First-principles data

harmonic transition-state theory on RPBE//rev-vdW-DF2 gives the bond-breaking step MoO$_{2}$Cl$_{2}$* → MoOCl$_{2}$* + O* on silicon-precovered molybdenum (321), 5.4 Si nm⁻² (1.11 nm² cell) (remark: may be too fast, as any rise to the separated fragments isn't counted) a log10 γ at 300 °C, γ = reaction probability per gas-surface collision of 0.0.
harmonic transition-state theory on r2SCAN+rVV10//rev-vdW-DF2 predicts that the reaction Ru(acac)2(CO)2* → Ru(acac)2(CO)* + CO* on Ru(0001) precovered with 3.8 NH per nm² (1.59 nm² cell, acac: acetylacetonate) (remark: the same calculation in rev-vdW-DF2 missed its lab check on clean surfaces' barriers; any barrier to entering the layer is left out; may be too fast, as any rise to the separated fragments isn't counted) has a base-10 logarithm of the reaction probability per incident gas molecule at 300 °C, if not blocked by the layer of 0.0.